{"compound": "Ge5SrTe6", "space_group": "No. 12", "method": "PET-OMat-S (machine-learned potential)", "E_form [eV atom⁻¹]": -0.31}
{"compound": "body-centered cubic V", "system": "initial structure: BCC", "method": "GAM", "D(E) averaged from about 0.2 eV below to about 0.2 eV above EF [states/eV per atom]": 1.822, "mean Fermi velocity ⟨vF⟩ [10⁵ m/s]": 3.758}
{"compound": "C5Ti4Zr", "space_group": "No. 87", "system": "in the TaTi4C5 lattice", "method": "r2SCAN meta-GGA", "basal-plane resistivity due to electron-phonon scattering at 300 K [uOhm cm]": 13.60, "phonon-limited electrical resistivity ρc at 300 K [uOhm cm]": 14.16, "λep": 0.213, "electron mean free path at 300 K [nm]": 21.96}
{"compound": "Au2MgSiO4", "space_group": "C2/m", "method": "r²SCAN+D3(BJ)", "remark": "doubtful", "static dielectric constant κ": 13.0}